Within HISS, a Si dangling bond (backed by two Si and one O) with added OH near the interface of Al2O3 on Si(001) (0.6 Å into the Si from interface 2, the lower (001) face of Si against Al2O3) (remark: one site in one model; the site was built around H, so may be tight; a lower structure may be missing; the passivant also bonds to other atoms; not checked against measurements) is found to have a BE relative to a free OH radical (positive = bound), charge state 0 initial and final of 5.19 eV, a binding energy (positive if bound) relative to a free OH radical (Fermi level at the VBM of Si) of 4.79 eV, a binding energy (positive if bound) relative to a free OH radical (Fermi level at mid-gap of Si) of 5.19 eV and a binding energy (positive if bound) relative to a free OH radical (Fermi level at the CBM of Si) of 4.56 eV.
a Si dangling bond (backed by two Si and one O) with added OH near the interface of HfO2 on Si(001) (0.6 Å into the Si from interface 2, the lower (001) face of Si against HfO2) was studied in HISS (remark: one site in one model; the site was built around H, so may be tight; a lower structure may be missing; not checked against measurements), where its BE relative to a free OH radical (positive = bound), charge state 0 initial and final equals 5.34 eV, its binding energy (positive if bound) relative to a free OH radical (Fermi level at the VBM of Si) equals 4.88 eV, its binding energy (positive if bound) relative to a free OH radical (Fermi level at mid-gap of Si) equals 5.34 eV and its binding energy (positive if bound) relative to a free OH radical (Fermi level at the CBM of Si) equals 5.27 eV.
Within HISS, a Si dangling bond (backed by three O) with added OH near the interface of SiO2 on the polar faces of 4H-SiC (4.6 Å into a-SiO2 from interface 1 (a-SiO2 on Si-face (0001) 4H-SiC)) (remark: one site in one model; the site was built around H, so may be tight; a lower structure may be missing; not checked against measurements) is found to have a BE relative to a free OH radical (positive = bound), charge state 0 initial and final of 5.99 eV, a binding energy (positive if bound) relative to a free OH radical (Fermi level at the VBM of 4H-SiC) of 3.58 eV, a binding energy (positive if bound) relative to a free OH radical (Fermi level at mid-gap of 4H-SiC) of 5.41 eV and a binding energy (positive if bound) relative to a free OH radical (Fermi level at the CBM of 4H-SiC) of 5.94 eV.
a Si dangling bond (backed by two N and one O) with added OH near the interface of Si4O5N2 on Si(001) (within non-crystalline Si4O5N2, 4.1 Å from interface no. 1) was studied in r2SCAN (remark: one site in one model; the site was built around H, so may be tight; a lower structure may be missing; not checked against measurements), where its BE relative to a free OH radical (positive = bound), charge state 0 initial and final equals 4.19 eV, its binding energy (positive if bound) relative to a free OH radical (Fermi level at the VBM of Si) equals 4.19 eV, its binding energy (positive if bound) relative to a free OH radical (Fermi level at mid-gap of Si) equals 4.19 eV and its binding energy (positive if bound) relative to a free OH radical (Fermi level at the CBM of Si) equals 4.19 eV.
a Si dangling bond (backed by three O) with added OH near the interface of SiO2 on Si0.75Ge0.25(110) strained to Si (within non-crystalline SiO2, 4.3 Å from interface no. 2) was studied in HISS (remark: one site in one model; the site was built around H, so may be tight; a lower structure may be missing; not checked against measurements), where its BE relative to a free OH radical (positive = bound), charge state 0 initial and final equals 6.08 eV, its binding energy (positive if bound) relative to a free OH radical (Fermi level at the VBM of Si0.75Ge0.25) equals 5.30 eV, its binding energy (positive if bound) relative to a free OH radical (Fermi level at mid-gap of Si0.75Ge0.25) equals 5.87 eV and its binding energy (positive if bound) relative to a free OH radical (Fermi level at the CBM of Si0.75Ge0.25) equals 6.08 eV.
a Ge dangling bond (backed by two Ge and one O) with added OH near the interface of SiO2 on Ge(001) (0.6 Å into the Ge from interface 1) was studied in HISS (remark: one site in one model; the site was built around H, so may be tight; a lower structure may be missing; not checked against measurements), where its BE relative to a free OH radical (positive = bound), charge state 0 initial and final equals 4.01 eV, its binding energy (positive if bound) relative to a free OH radical (Fermi level at the VBM of Ge) equals 3.74 eV, its binding energy (positive if bound) relative to a free OH radical (Fermi level at mid-gap of Ge) equals 3.86 eV and its binding energy (positive if bound) relative to a free OH radical (Fermi level at the CBM of Ge) equals 3.39 eV.
a Ge dangling bond (backed by three Ge) with added OH near the interface of Al2O3 on Ge(001) (0.5 Å from the bottom Al2O3/Ge(001) interface (interface 2), on the Ge side) was studied in r2SCAN (remark: one site in one model; the site was built around H, so may be tight; a lower structure may be missing; not checked against measurements), where its BE relative to a free OH radical (positive = bound), charge state 0 initial and final equals 3.69 eV, its binding energy (positive if bound) relative to a free OH radical (Fermi level at the VBM of Ge) equals 3.57 eV, its binding energy (positive if bound) relative to a free OH radical (Fermi level at mid-gap of Ge) equals 3.43 eV and its binding energy (positive if bound) relative to a free OH radical (Fermi level at the CBM of Ge) equals 3.30 eV.
Within r2SCAN, a Si dangling bond (backed by two Ge and one Si) with added OH near the interface of HfO2/SiO2 on Si0.75Ge0.25(001) strained to Si (Si0.75Ge0.25 side of interface 4, the lower (001) face of Si0.75Ge0.25 against SiO2, 0.6 Å in) (remark: one site in one model; the site was built around H, so may be tight; a lower structure may be missing; not checked against measurements) is found to have a BE relative to a free OH radical (positive = bound), charge state 0 initial and final of 4.33 eV, a binding energy (positive if bound) relative to a free OH radical (Fermi level at the VBM of Si0.75Ge0.25) of 4.33 eV, a binding energy (positive if bound) relative to a free OH radical (Fermi level at mid-gap of Si0.75Ge0.25) of 4.32 eV and a binding energy (positive if bound) relative to a free OH radical (Fermi level at the CBM of Si0.75Ge0.25) of 4.04 eV.
Within r2SCAN, a Si dangling bond (backed by three O) with added OH near the interface of nitrided SiO2 on Si(001) (within non-crystalline SiO2, 5.9 Å from interface no. 1) (remark: one site in one model; the site was built around H, so may be tight; a lower structure may be missing; not checked against measurements) is found to have a BE relative to a free OH radical (positive = bound), charge state 0 initial and final of 5.65 eV, a binding energy (positive if bound) relative to a free OH radical (Fermi level at the VBM of Si) of 5.65 eV, a binding energy (positive if bound) relative to a free OH radical (Fermi level at mid-gap of Si) of 5.65 eV and a binding energy (positive if bound) relative to a free OH radical (Fermi level at the CBM of Si) of 5.65 eV.
a Ga dangling bond (backed by three N) with added OH near the interface of Al2SiO5 on GaN(0001) (Ga-face GaN(0001)/Al2SiO5, interface no. 1, 0.8 Å on the GaN side) was studied in HSE06 (remark: one site in one model; the site was built around H, so may be tight; a lower structure may be missing; the passivant also bonds to other atoms; not checked against measurements), where its BE relative to a free OH radical (positive = bound), charge state 0 initial and final equals 4.17 eV, its binding energy (positive if bound) relative to a free OH radical (Fermi level at the VBM of GaN) equals 1.26 eV, its binding energy (positive if bound) relative to a free OH radical (Fermi level at mid-gap of GaN) equals 2.86 eV and its binding energy (positive if bound) relative to a free OH radical (Fermi level at the CBM of GaN) equals 4.17 eV.
an As dangling bond (backed by one As, one Ga and one In) with added OH near the interface of Al2O3 on As-terminated In0.5Ga0.5As(001) (depth 0.9 Å in the In0.5Ga0.5As, upper As-terminated (001) face against Al2O3, interface 1) was studied in r2SCAN (remark: one site in one model; the carrier is trapped on other atoms nearby; the site was built around H, so may be tight; a lower structure may be missing; the passivant also bonds to other atoms; a nearby site is lower; a lower state of another sort isn't counted; not checked against measurements), where its BE relative to a free OH radical (positive = bound), charge state 0 initial and final equals 3.54 eV.